{"compound": "the reaction Ru(CH2CHCHCH2)(PhEt)* → Ru(cyclo[C(CHCH3)CHCHCHCHCH])(CH2CHCHCH2)* + H* on Ru(0001) precovered with 5.0 O per nm²", "system": "1.59 nm² cell, PhEt: ethylbenzene", "method": "rev-vdW-DF2", "remark": "this method missed its lab check on clean surfaces' barriers", "transition-state level on the energy profile, with the gas-phase reactant as zero [eV]": -2.29, "change in transition-state energy from the clean surface, with both energies relative to the gas [eV]": 0.64}
{"compound": "the reaction Ir(MeCp)(chd)* → Ir(chd)* + (MeCp)* on Ir(211) precovered with 7.7 CO per nm²", "system": "1.82 nm² cell, chd: 1,3-cyclohexadiene", "method": "optB88-vdW//rev-vdW-DF2", "remark": "the same calculation in rev-vdW-DF2 missed its lab check on clean surfaces' barriers; any barrier to entering the layer is left out", "transition-state level on the energy profile, with the gas-phase reactant as zero [eV]": -1.43}
{"compound": "CH3CH(CH3)OH* → CH3C(CH3)OH* + H* on Mo(110) precovered with 1.7 C6H6/nm²", "system": "1.75 nm² cell", "method": "RPBE//rev-vdW-DF2", "remark": "any barrier to entering the layer is left out", "transition-state level on the energy profile, with the gas-phase reactant as zero [eV]": 1.37}
{"compound": "dissociation of adsorbed HCOOH into adsorbed HCOO and H on Rh(211) with 1.7 preadsorbed Cp ligands per nm²", "system": "1.78 nm² cell", "method": "r2SCAN+rVV10//rev-vdW-DF2", "remark": "the same calculation in rev-vdW-DF2 missed its lab check on clean surfaces' barriers; the search may have missed a lower arrangement of the layer; any barrier to entering the layer is left out; the slab's lower magnetic state isn't used", "transition-state level on the energy profile, with the gas-phase reactant as zero [eV]": -0.90}